Computed values

YHfZr2N4 in R3m, #160 by DFT-r2SCAN => volume 12.5 Å³ per atom
RbPt4P in P-1, no spin by DFT-r2SCAN => volume 27.0 Å³ per atom
TcO3Cl in R3m, #160 by r2SCAN+rVV10 => volume 19.9 Å³ per atom
NiHfS2 in Pnma, #62 by DFT-r2SCAN => volume 16.8 Å³ per atom